Simulation summary

ferroelectric LiNbO₃, niobium-site selenium, 1/8 substitution by DFT-HSE06 => lattice constant a 5.126 Å, lattice constant c 13.90 Å, mean distance from the doped site to its 6 nearest neighbours 2.015 Å, change in volume per atom 0.166 %
Ag₃VS₃Se (space group R3m, No. 160), silver-site cadmium, 1/12 substitution by DFT-HSE06 => lattice constant a 8.782 Å, lattice constant c 10.31 Å, mean distance from the doped site to its 4 nearest neighbours 2.560 Å, change in volume per atom 1.103 %
SrScPO (space group Pmc21), S substituting for O, 1 in 8 by GAM (remark: doubtful: it includes the strain energy of another functional's geometry) => substitution energy 2.88 eV
ScGe₂TaO₈ (space group I4̄, No. 82), neutral tantalum antisite on the germanium site (site 1 of 2), supercell of 24 atoms by DFT (LDA) => net spin moment of the cell 0.982 μB, largest spin moment on one atom 0.490 μB
Au₃Cu₂ (110) (space group I4/mmm, No. 139), 6.0 Å thin film by EAM (force field) => surface energy 1.35 J/m² [lab value: Cu0.4Au0.6 (alloy): mean surface energy = 0.91 J/m² (1123 K)]
Mg₃V₂O₈ (space group Cmce, No. 64), magnesium-site antimony (site 2 of 2), 1/6 substitution by DFT-PBEsol => substitution energy 5.53 eV
Ba₃FeTa₂O₉ (space group P3̄m1, No. 164), neutral iron antisite on the tantalum site, supercell of 30 atoms by DFT-PBEsol => density of states within about 0.4 eV of the Fermi level 0.209 states/eV per atom, spin polarisation near the Fermi level -59.91 %, net spin moment of the cell 12.37 μB, largest spin moment on one atom 3.817 μB
RbCaH₆N₃ (space group C2/c, No. 15) by HISS => calculated widest gap near the Fermi level 4.292 eV, calculated gap between filled and empty levels 4.292 eV
CrB-type ScSi (space group Cmcm, No. 63), scandium-site gold, 1/14 substitution by PET-OMat-S (machine-learned potential) => substitution energy 2.12 eV
Si₂₀C₁₉Br (space group P3m1, No. 156) by B1WC => calculated widest gap near the Fermi level 0.474 eV, calculated gap between filled and empty levels 0.000 eV
Ba6Pt2Au (space group P-31m), neutral Au-on-Pt antisite, 27-atom cell by DFT-r2SCAN => mean outward shift of the defect site's first shell of neighbours 0.119 Å, largest shift of a host atom 0.121 Å
HfTaSi, (100)-oriented slab, ~11 Å thick, indexed on the ordered crystal's axes, outermost Ta replaced by Mo by DFT-HSE06 => work function 4.21 eV
B-type Sc2O3 (space group C2/m), Fe substituting for Sc (site 3 of 3), 1 in 12 by PBEsol+DMFT => largest lasting moment of a d shell in the paramagnet 4.693 μB, largest instantaneous moment of a d shell 4.722 μB
SrAg₆Zn₆ (space group C2/m, No. 12), neutral zinc monovacancy (site 1 of 3), 26-atom cell, chemical potentials of the pure elements by DFT-PBEsol => formation energy 0.94 eV
YRhBC (space group P4/nmm, No. 129), neutral carbon antisite on the boron site, 32-atom cell, chemical potentials of the pure elements by optB86b-vdW (remark: doubtful: it includes the strain energy of another functional's geometry) => formation energy 0.77 eV
Y₃BiO₆ (space group R3̄, No. 148), yttrium-site indium, 1/12 substitution by DFT-HSE06 => calculated widest gap near the Fermi level 3.662 eV, calculated gap between filled and empty levels 3.662 eV
Sr₃BiS₄ (space group I4/mmm, No. 139), neutral hydrogen interstitial defect, 32-atom cell, chemical potentials of the pure elements by vdW-DF3-opt1 (remark: doubtful: it includes the strain energy of another functional's geometry) => formation energy 0.20 eV
Fe₃Co₂ (110) (space group P4/mmm, No. 123), 4.0 Å thin film by DFT-PBEsol => calculated band gap 0.00 eV
V₃Cu₂ (001) (space group I4/mmm, No. 139), 6.9 Å thin film by GAM (remark: doubtful: it includes the strain energy of another functional's geometry) => surface energy 1.99 J/m²
orthorhombic CuGeO₃, copper-site aluminum, 1/8 substitution by BEEF-vdW (remark: not the ground state; doubtful) => net spin moment of the cell 4.001 μB, largest spin moment on one atom 0.594 μB
La₆PtSe₅ (space group C2/m, No. 12), neutral oxygen interstitial defect, 36-atom cell, chemical potentials of the pure elements by DFT-r2SCAN => formation energy -4.42 eV
Ti₅Pd₃ (space group P4/mmm, No. 123), neutral palladium antisite on the titanium site (site 3 of 3), supercell of 32 atoms by DFT-HSE06 => density of states within about 0.4 eV of the Fermi level 0.703 states/eV per atom
BaAlSnH (space group P3m1, No. 156) by DFT-HSE06 => volume 24.4 Å³ per atom
TiPt₂Al₄ (101̄1) (space group R3̄m, No. 166), 10.9 Å thin film by PBEsol+SOC => net magnetic moment 0.01 μB per atom